Compound & Symmetry & System & Functional & Calculated energy gap [eV] \\
\hline
WPtS$_4$ & P2/m, monoclinic & 0.5 GPa & DFT-r2SCAN & 0.00 \\
HfTa$_2$C$_2$Si & P$\bar{3}$m1, trigonal & 5 GPa & LAK & 0.00 \\
Sr$_2$RhO$_2$S$_2$ & Imm2, orthorhombic & biaxial ε$_∥$ = +3%, (001) plane & DFT-PBE & 0.00 \\
TaWS$_2$Se$_2$ & P$\bar{6}$m2, hexagonal & biaxial ε$_∥$ = +1.5%, (0001) plane & PBE+D3(BJ) & 0.00 \\
LaBiAl2O6 & R32 & -4.5% biaxial strain in the (0001) plane & HSE06@PBE & 4.04 \\
TaV2MoCN3 & P3m1 & -1.2% biaxial strain in the (0001) plane & DFT-PBE & 0.00 \\
PbBi$_2$SnO$_6$ & R3, rhombohedral & - & DFT (LDA) & 2.04 \\
Cd2MgTe3 & I-4m2 & - & DFT-r2SCAN & 1.69 \\
CoNiSi4 & R-3m & +0.75% uniaxial strain along [0001] & DFT (LDA) & 0.00 \\
PbSiP$_2$ & P3m1, trigonal & - & r2SCAN+rVV10 & 0.47 \\
MgPbO$_2$ & - & 2D sheet, in-plane ε$_{xx}$ = ε$_{yy}$ = +3% & DFT-PBE & 2.59 \\
CdMnSeTe & R3m, rhombohedral & NM calculation & WC & 0.00 \\